Computed values

We ran PET-MAD, by classical dynamics on copper(I) sulfide [#4] (element: Cu, temperature: 600, vacancies: 0) and found that its log10 of the Cu tracer diffusivity D* (or its upper limit) from 600 K MD simulations of the pristine crystal with a universal ML force field is -4.94 cm²/s, its decimal logarithm of the perfect-crystal copper-ion conductivity at 600 K (universal-potential molecular dynamics, estimate or upper limit) is 0.50 S/cm and its activation energy for Cu diffusion in the perfect crystal from MD with a universal potential is 0.18 eV.